Calculated properties

| crystal | symmetry | case | experimental value | theory | remark | result |
|---|---|---|---|---|---|---|
| ZnInPS (11-20) surface | R3m | film thickness 12.0 Å | - | PET-MAD-S 1.6 (machine-learned potential) | - | surface energy per unit area 0.55 J/m2 |
| MgAg3Zn3 | P63/m | (10-10) surface, 13.0 Å film | - | PBEsol | - | density of states within about 0.2 eV of the Fermi energy 0.298 states/eV per atom |
| Sr8Te5Se | C2/m | - | - | HSE06 | - | calculated E_g 0.00 eV |
| Zr3Zn3N | Fd-3m | - | - | MGGAC | - | density of states within about 0.4 eV of the Fermi energy 0.601 states/eV per atom |
| Mg4Au3Ga (110) surface | P4/mmm | film thickness 11.6 Å | - | PBEsol | - | density of states within about 0.2 eV of the Fermi energy 0.350 states/eV per atom |
| Li2UBr6 | P-31c | sheet, 2 layers | - | rVV10+SOC | not the ground state | maximum atom-resolved spin moment 1.852 μB; largest single-atom μ_orb (magnitude) 1.604 μB |
| Ca2MnTaO6 | P21/m | - | - | r2SCAN | - | E_form -3.06 eV atom⁻¹ |
| Sr2MgAu4Si3 | P-4m2 | neutral magnesium vacancy, 40 atoms per supercell | - | r2SCAN | - | density of states within about 0.4 eV of the Fermi energy 0.349 states/eV per atom |
| Heusler ScPd2In (110) surface | Fm-3m | film thickness 6.9 Å | - | r2SCAN | - | surface energy per unit area 1.26 J/m2 |
| NbMoPt2Al4 | Pmm2 | neutral platinum vacancy (next to 6 Al, 4 Nb and 2 Pt), 32 atoms per supercell, pure elements as reference | - | r2SCAN+SOC | doubtful: it includes the strain energy of another functional's geometry | defect formation energy 1.00 eV |
| CaZn3F8 | Cm | neutral F vacancy (site 2 of 8), 36-atom cell | - | r2SCAN | - | total spin moment per cell 1 μB; maximum atom-resolved spin moment 0.096 μB |
| Be2Zr | P6/mmm | - | - | LDA | doubtful: it includes the strain energy of another functional's geometry | E_form -0.14 eV atom⁻¹ |
| ScTiSi | P4/nmm | - | - | revTPSS | - | density of states within about 0.4 eV of the Fermi energy 0.900 states/eV per atom |
| In2Ge2O7 | Fd-3m | - | In2Ge2O7 (C2/m): band gap = 4.43 eV | HSE06 | - | calculated largest spacing between adjacent energy levels near the Fermi level 3.090 eV; calculated HOMO-LUMO energy gap ΔE_HL 3.090 eV |
| TiPdSi | Pnma | (001) surface, 14.7 Å film | - | SCAN+rVV10 | doubtful: it includes the strain energy of another functional's geometry | surface energy per unit area 2.66 J/m2 |
| IrRhIn2 | P4/mmm | silver-on-rhodium substitution, site fraction 1/8 | - | HSE06 | - | density of states within about 0.4 eV of the Fermi energy 0.328 states/eV per atom |
| ZrTi2Ni9 | C2/m | molybdenum-on-titanium substitution, site fraction 1/6 | - | r2SCAN+rVV10 | - | density of states within about 0.4 eV of the Fermi energy 0.423 states/eV per atom |
| Sc6C2Bi3 (101) surface | I4/mmm | film thickness 8.7 Å | - | r2SCAN+SOC | doubtful: it includes the strain energy of another functional's geometry | surface energy per unit area 0.99 J/m2 |
| MnFe2Co2 | P-1 | - | - | PBEsol | - | average distance from Co to its 8 nearest neighbors 2.423 angstrom |
| Nb3Ti5C8 | R3m | scandium-on-titanium substitution (site 4 of 5), 20% Sc doping | - | PBEsol | - | density of states within about 0.4 eV of the Fermi energy 0.270 states/eV per atom |
| InVSe2 | P-6m2 | (11-20) surface, 4.9 Å film | - | HSE06 | doubtful | calculated smallest valence-to-conduction band gap at the same k-point 0.619 eV |
| Mg2ZnNiO4 | Cmmm | - | - | LDA | not the ground state | calculated E_g 0.18 eV |
| cubic perovskite TlMnCl3 | Pm-3m | neutral thallium vacancy, 30 atoms per supercell | - | PBEsol | doubtful | total spin moment per cell 0.003 μB; maximum atom-resolved spin moment 4.230 μB |
| SrGeF6 | P312 | - | - | HSE06 | doubtful: two programs disagree under PBEsol | calculated E_g 8.71 eV |